{"formula": "Ba2C2F3GdO6", "sg": "Pbcn", "xc": "r²SCAN", "root-mean-square displacement of Ba along one axis at 298 K [Å]": 0.090, "root-mean-square displacement of Gd along one axis at 298 K [Å]": 0.080, "root-mean-square displacement of C along one axis at 298 K [Å]": 0.089, "root-mean-square displacement of O along one axis at 298 K [Å]": 0.110, "root-mean-square displacement of F along one axis at 298 K [Å]": 0.111}